{"formula": "InB3P3Sb", "sg": "R3m, no. 160", "xc": "r2SCAN", "D(E) averaged from about 0.2 eV below to about 0.2 eV above EF [states/eV per atom]": 0.115}
{"formula": "orthorhombic germanium monosulfide", "case": "-1.6% strain applied along the [001] axis", "xc": "LDA", "remark": "doubtful: it relaxed to a cell whose proportions differ from the given one's by over 8%", "minimum optical phonon frequency ω_min at the Γ point (imaginary modes negative) [cm^-1]": 51.66}